DFT results

Crystal	Symmetry	Case	Method	Remark	Result	lab value
Pb4SnSe5	I4/mmm	-0.8% uniaxial strain along [001]	GFN1-xTB (tight binding)	-	energy relative to the unstrained cell 1.476 meV/atom; uniaxial stress, positive in tension -2.387 GPa	-
Hf3TiO8	Immm	+2.25% biaxial strain in the (001) plane, other dimensions held	PBEsol	doubtful	electron effective mass 1.48 electron masses	-
Hf2SnSiO8	I-4m2	+4.5% biaxial strain in the (100) plane	r2SCAN+D3(BJ)-ATM	-	volume 12.6 Å³ per atom	-
YSc4InN6	C2/m	+0.8% biaxial strain in the (001) plane	SevenNet-0 (machine-learned potential)	-	volume 12.4 Å³ per atom	-
GaAlO3	R3c	-2% uniaxial strain along [0001]	PBE	-	lattice constant a 4.960 Å; lattice constant c 13.08 Å; density 5.174 g/cm³; mean distance to the nearest neighbour 1.898 Å; shortest distance from O to its first shell of neighbours 1.889 Å; longest distance from O to its first shell of neighbours 2.114 Å	-
VSnS2Se2	P3m1	+1.6% biaxial strain in the (0001) plane	r2SCAN+D3(BJ)	-	lattice constant a 3.632 Å; lattice constant c 11.73 Å; density 4.855 g/cm³; mean distance to the nearest neighbour 2.531 Å; shortest distance from V to its first shell of neighbours 2.405 Å; longest distance from V to its first shell of neighbours 2.588 Å	-
AlCu2InO4	P-3m1	-	HSE06	-	calculated smallest direct gap 3.195 eV	-
ZrSiO4	P4/nbm	+1.5% shear strain between [100] and [001]	PBE	-	calculated smallest direct gap 3.444 eV	-
L12 TiZn3	Pm-3m	-	PBE	-	density of states within about 0.2 eV of the Fermi level 0.763 states/eV per atom; mean Fermi velocity 3.664 10⁵ m/s	-
MgCd4Se5	I-4m2	-	PBEsol	-	lattice constant a 4.294 Å; lattice constant c 30.16 Å; density 5.189 g/cm³; mean distance to the nearest neighbour 2.617 Å; shortest distance from Cd to its first shell of neighbours 2.635 Å; longest distance from Cd to its first shell of neighbours 2.639 Å	-
Al5As2Sb3	R3m	-	PBE	-	electron effective mass 0.09 electron masses	-
MnFePt6	P4/mmm	+1% uniaxial strain along [110]	PBEsol	-	magnetic moment 1.07 μB per atom	-
CaHBr	P4/nmm	-1% biaxial strain in the (001) plane	PBE+D3(BJ)	without LO-TO splitting	highest zone-center phonon 1036 cm⁻¹	-
Mg3Cu3As4	P-43m	-	PBEsol	-	formation energy -0.14 eV per atom	-
Pd2SbHg	Fm-3m	-	LDA	-	density 12.80 g/cm³; mean distance to the nearest neighbour 2.825 Å; lattice constant a 6.525 Å; mean distance from the Sb site to its 8 nearest neighbours 2.825 Å	-
Sc2AlN3	R3	on the lattice of Ga2AlN3	HSE03	-	calculated band gap 4.24 eV	-
GaFe3O6	R3	-	PBEsol	-	magnetic moment 0.50 μB per atom	-
SrZn2Sb2	P-3m1	at 2 GPa	PBEsol	-	change in volume -3.787 %	-
AlGaP2	P-4m2	-1.5% uniaxial strain along [110]	GFN1-xTB (tight binding)	without LO-TO splitting	highest zone-center phonon 372 cm⁻¹	-
NaLi7O4	P-43m	-	rSCAN	doubtful	hole mass (harmonic mean over directions) 1.583 m_e	-
CdZnSe2	P-4m2	+2% biaxial strain in the (001) plane	r²SCAN	-	lattice constant a 4.229 Å; lattice constant c 5.813 Å; density 5.362 g/cm³; mean distance to the nearest neighbour 2.528 Å; shortest distance from Zn to its first shell of neighbours 2.488 Å; longest distance from Zn to its first shell of neighbours 2.488 Å	-
TiSiP2I2	Pm	at 1 GPa	r2SCAN+D3(BJ)	-	longest distance from Ti to its first shell of neighbours 2.909 Å; change in volume -5.173 %	-
Al2O2Se	I4/mmm	-	MACE-MPA-0 (machine-learned potential)	-	lowest optical phonon at the zone centre (negative if imaginary) -136.6 cm⁻¹	-
TiCo2Ni	P4/mmm	-	PBEsol	-	formation energy -0.36 eV per atom	-
NiAs-type MgS	P63/mmc	-	LDA	-	energy relative to the P63mc structure -93.14 meV/atom	-
Sr2TiMnSe6	Fm-3m	-	TPSS	-	density of states within about 0.2 eV of the Fermi level 0.443 states/eV per atom; spin polarisation near the Fermi level 26.64 %; largest spin moment on one atom 3.137 μB	-
AlBAs2	R3m	-	r²SCAN	-	volume 18.3 Å³ per atom	-
Pt3PdSi4	Pm	-1.6% biaxial strain in the (001) plane	PBE	-	longest distance from Pd to its first shell of neighbours 2.933 Å; strain normal to the (001) plane 1.589 %	-
α-TiO	C2/m	-	PBE	-	formation energy -2.57 eV per atom	formation enthalpy -542.66 kJ/mol (alpha)
Co3Fe	Pm-3m	-	PBE	-	density of states within about 0.2 eV of the Fermi level 1.037 states/eV per atom; mean Fermi velocity 3.348 10⁵ m/s; spin polarisation near the Fermi level -65.70 %; shear modulus (Hill average) 84.91 GPa; Young's modulus (Hill average) 223.3 GPa; elastic constant C11 262.4 GPa	-
YZrTaV	Pmm2	-	PBEsol	-	density 8.496 g/cm³; mean distance to the nearest neighbour 2.864 Å; lattice constant a 3.447 Å; lattice constant b 4.547 Å; lattice constant c 5.138 Å; mean distance from the Y site to its 14 nearest neighbours 3.204 Å	-
LiMoP2O8	P21/c	-3% uniaxial strain along [100]	PBE	-	longest distance from O to its first shell of neighbours 1.597 Å; mean transverse strain 0.795 %	-